Simulation summary

HSE06 run on RbLi2ScAs2 (space group P-3m1), at the lattice parameters of RbLi2ScSb2 finished: calculated smallest valence-to-conduction band gap at the same k-point = 1.534 eV
r2SCAN run on PbTe3 (space group P4/mmm) finished: V/N = 33.7 Å3/atom
HLE17 run on Ba2ZrHfO6 (space group Fm-3m) finished: calculated smallest valence-to-conduction band gap at the same k-point = 3.771 eV
r2SCAN run on Pd3Cu2Ge (space group Cmmm), -3% axial strain along [010] at fixed cross-section finished: N(E) within ~0.2 eV of E_F = 0.239 states/eV per atom, strain energy per atom = 9.499 meV atom⁻¹, tension-positive uniaxial stress = -7.724 GPa
LAK run on TiPtCuIn (space group F-43m) finished: enthalpy of formation = -0.52 eV per atom
SCAN run on HfAl2Si (space group Cmcm) finished: enthalpy of formation = -0.34 eV per atom
PBEsol run on In7AlSb8 (space group R3m) finished: V/N = 33.9 Å3/atom
PBEsol run on HfTiPd6Zn4 (space group I4/mmm) finished: enthalpy of formation = -0.60 eV per atom
PET-MAD-S 1.6 (machine-learned potential) run on Nb7Mo (space group I4/mmm) finished: compression modulus = 115 GPa
r2SCAN run on YRhTe (space group F-43m) finished: ρ = 7.713 g/cm^3, average nearest-neighbor distance = 2.816 Å, unit cell dimension a = 6.503 Å, Y-site bond length averaged over the 4 nearest neighbours = 2.816 Å
r2SCAN run on SrRuRhAs2 (space group I-4m2) finished: N(E) within ~0.2 eV of E_F = 0.344 states/eV per atom, direction-averaged ω_p = 3.400 eV, Drude plasma frequency for light polarized in the basal plane = 3.804 eV, intraband plasma energy for polarisation parallel to the c axis = 2.397 eV, ρ × λ (directional average) = 22.65 10⁻¹⁶ Ω m², product of resistivity and electron mean free path in the ab plane = 19.15 10⁻¹⁶ Ω m²
HSE06 run on W2SiP (space group P4mm) finished: V/N = 13.8 Å3/atom